First-principles data

DFT-r2SCAN run on TaCo₂B₄ (space group Immm) finished: total EPC strength λ = 0.155, mean free path l_e of conduction electrons at room temperature = 17.93 nm
PET-MAD-S 1.6+D3(BJ) (machine-learned potential) run on Cs₂K₃NaH₄Br₂ (space group Amm2) finished: G_VRH = 6.36 GPa, modulus of elasticity (Hill average) = 16.25 GPa, Voigt-Reuss-Hill Poisson ratio ν_VRH = 0.277, longitudinal wave velocity of the polycrystalline aggregate = 2.882 km s⁻¹, aggregate shear-wave velocity V_S = 1.600 km s⁻¹, Debye temperature from elastic constants = 167.6 K
DFT-PBEsol run on Cu₂HgSnSTe₃ (space group Cm) finished: lowest zone-centre optic mode frequency (negative when imaginary) = 36.24 cm⁻¹
DFT-PBEsol run on InAlTe₂ (space group R-3m) finished: Debye temperature from elastic constants = 189.8 K
SevenNet-0 (machine-learned potential) run on TaTiNb₄Si₄ (space group P4/m), ε_biax = +0.5% in the (001) plane finished: strain energy = 0.524 meV per atom, average in-plane stress (tensile positive) = 1.032 GPa
DFT-HSE06 run on V₄GeSn₃ (space group P-43m) (remark: not the ground state; without LO-TO splitting) finished: highest phonon wavenumber at q = 0 (without LO–TO splitting) = 240 cm⁻¹
PET-OMat-S (machine-learned potential) run on magnesium indium telluride (MgIn₂Te₄) (space group P-42m) finished: G_VRH = 11.21 GPa, modulus of elasticity (Hill average) = 28.66 GPa, c11 = 32.50 GPa, c12 = 20.74 GPa, c13 = 15.86 GPa, c33 = 26.80 GPa
HSEsol run on TiMo₂Ga₉ (space group Fmmm) finished: DOS near E_F (about ±0.4 eV) = 0.282 states/eV per atom
vdW-DF-C09 run on MgAu5As (space group P4/mmm) finished: lowest zone-centre optic mode frequency (negative when imaginary) = 56.12 cm⁻¹
DFT-PBEsol run on LuTi₂TaO₈ (space group I-4m2) finished: c33 = 398.8 GPa, c44 = 38.02 GPa, Voigt-Reuss-Hill Poisson ratio ν_VRH = 0.361, longitudinal wave velocity of the polycrystalline aggregate = 6.525 km s⁻¹, aggregate shear-wave velocity V_S = 3.041 km s⁻¹, Debye temperature from elastic constants = 444.1 K
DFT (LDA) run on Fe₂CrCSn (space group P4/mmm), +3% [001] uniaxial strain finished: DOS near E_F (about ±0.2 eV) = 0.857 states/eV per atom, spin polarisation in the vicinity of the Fermi level = -44.86 %, largest single-site spin moment (m_max) = 1.949 μ_B
MACE-MPA-0 (machine-learned potential) run on VTiSiC₃ (space group P3m1) finished: volume = 11.6 Å³/atom
DFT-PBEsol run on NaMgBiO₄ (space group I-4), 20 GPa (remark: without LO-TO splitting) finished: highest phonon wavenumber at q = 0 (without LO–TO splitting) = 648 cm⁻¹
CHGNet 0.3.0 (machine-learned potential) run on wurtzite cadmium telluride (space group P6₃mc), +0.5% [0001] uniaxial strain finished: strain energy = 0.041 meV per atom, stress along the uniaxial loading direction (positive for tension) = 0.071 GPa
r2SCAN+rVV10 run on B19 WIr (space group Pmma), (010) biaxial strain, ε_∥ = -2.25%, ε_⊥ = 0 finished: DOS near E_F (about ±0.2 eV) = 0.555 states/eV per atom, average band velocity magnitude at E_F = 6.280 10⁵ m/s, strain energy = 45.83 meV per atom, average in-plane stress (tensile positive) = -23.00 GPa
DFT-r2SCAN run on cesium borohydride (CsBH₄) (space group F-43m) finished: E_form = -0.46 eV per atom; vs experiment: CsBH4 (Fm-3m): formation enthalpy -264 kJ/mol (298 K)